bare NiAl(110), ordered monolayer of the thiol C11H24S (R-SH → RS* + ½ H2, R = undecyl), 3.46 molecules per nm², 2 per cell by optB88-vdW on rev-vdW-DF2 geometries (remark: not checked against measurements) → grafting energy per molecule from the vapour onto the ungrafted surface (favourable when negative) -2.40 eV
bare TiN(100), ordered monolayer of the carboxylic acid C19H38O2 (R-COOH → RCOO* + ½ H2, R = octadecyl), 3.74 molecules per nm², 1 per cell by r²SCAN+rVV10 on rev-vdW-DF2 geometries (remark: not checked against measurements) → grafting energy per molecule from the vapour onto the ungrafted surface (favourable when negative) -4.00 eV, bare-surface work function Φ_0 2.80 eV
bare Ni(111), ordered monolayer of the carboxylic acid C9H18O2 (R-COOH → RCOO* + ½ H2, R = octyl), 3.85 molecules per nm², 1 per cell by rev-vdW-DF2 (remark: not checked against measurements) → grafting energy per molecule from the vapour onto the ungrafted surface (favourable when negative) -1.47 eV, ΔE_rxn per unit area (vs uncoated surface + gas, negative if exothermic) -5.6 eV/nm², bare-surface work function Φ_0 5.37 eV
clean Ag(111), ordered monolayer of the sulfonic acid C6H6O3S (R-SO3H → RSO3* + ½ H2, R = phenyl), packing density 4.63 molecules/nm², 2 per supercell by r²SCAN+rVV10 on rev-vdW-DF2 geometries (remark: not checked against measurements) → grafting energy per molecule from the vapour onto the ungrafted surface (favourable when negative) -1.53 eV, bare-surface work function Φ_0 4.53 eV
clean Rh(111), ordered monolayer of the thiol C6H6S (R-SH → RS* + ½ H2, R = phenyl), packing density 4.02 molecules/nm², 2 per supercell by rev-vdW-DF2 (remark: not checked against measurements; a ring has leant over, and binds through its carbons) → grafting energy per molecule from the vapour onto the ungrafted surface (favourable when negative) -2.17 eV, ΔE_rxn per unit area (vs uncoated surface + gas, negative if exothermic) -8.7 eV/nm²
bare rutile SnO2(110), ordered monolayer of the alcohol C12H26O (R-OH → RO* + H*, R = dodecyl, H* on a surface anion), packing density 3.11 molecules/nm², 2 per supercell by r²SCAN+rVV10 on rev-vdW-DF2 geometries (remark: not checked against measurements; sensitive to the slab's thickness) → grafting energy per molecule from the vapour onto the ungrafted surface (favourable when negative) -2.85 eV
bare rutile GeO2(110), ordered monolayer of the carboxylic acid C7H6O2 (R-COOH → RCOO* + H*, R = phenyl, H* on a surface anion), packing density 2.8 molecules/nm², 1 per supercell by r²SCAN+rVV10 on rev-vdW-DF2 geometries (remark: not checked against measurements; sensitive to the slab's thickness) → grafting energy per molecule from the vapour onto the ungrafted surface (favourable when negative) -2.61 eV
bare Co(0001), ordered monolayer of the carboxylic acid C8H8O2 (R-COOH → RCOO* + ½ H2, R = benzyl), 3.17 molecules per nm², 1 per cell by BEEF-vdW on rev-vdW-DF2 geometries (remark: not checked against measurements) → grafting energy per molecule from the vapour onto the ungrafted surface (favourable when negative) -0.98 eV, bare-surface work function Φ_0 5.14 eV
bare rutile TiO2(110), ordered monolayer of the phosphonic acid C12H11O3P (R-PO(OH)2 → RPO3H* + H*, R = biphenyl-4-yl, H* on a surface anion), 5.23 molecules per nm², 2 per cell by r²SCAN+rVV10 on rev-vdW-DF2 geometries (remark: not checked against measurements; sensitive to the slab's thickness; not every molecule is bonded to the surface; protons moved, so the layer isn't quite the equation's product) → grafting energy per molecule from the vapour onto the ungrafted surface (favourable when negative) -2.60 eV
clean Cu(100), ordered monolayer of the carboxylic acid C7HF5O2 (R-COOH → RCOO* + ½ H2, R = pentafluorophenyl), packing density 3.16 molecules/nm², 2 per supercell by rev-vdW-DF2 (remark: not checked against measurements) → grafting energy per molecule from the vapour onto the ungrafted surface (favourable when negative) -1.37 eV, ΔE_rxn per unit area (vs uncoated surface + gas, negative if exothermic) -4.3 eV/nm², bare-surface work function Φ_0 4.80 eV
bare (110)-oriented RuO2 surface, ordered monolayer of the sulfonic acid C12H26O3S (R-SO3H → RSO3* + H*, R = dodecyl, H* on a surface anion), packing density 2.55 molecules/nm², 1 per supercell by rev-vdW-DF2 (remark: not checked against measurements; r2SCAN+rVV10's magnetism here may be an artefact; without spin, though the layer may be magnetic) → grafting energy per molecule from the vapour onto the ungrafted surface (favourable when negative) -3.96 eV, ΔE_rxn per unit area (vs uncoated surface + gas, negative if exothermic) -10.1 eV/nm²
4H-SiC(0001):OH, with a 1:1 ratio of OH to top-layer Si atoms, ordered monolayer of the aminosilane C11H19NSi (O-H* + R-SiMe2(NMe2) → O-SiMe2R* + HNMe2, R = benzyl), packing density 2.04 molecules/nm², 1 per supercell by r²SCAN+rVV10 on rev-vdW-DF2 geometries (remark: not checked against measurements; on the hexagonally stacked one of this polytype's two terraces) → grafting energy per molecule from the vapour onto the ungrafted surface (favourable when negative) -0.66 eV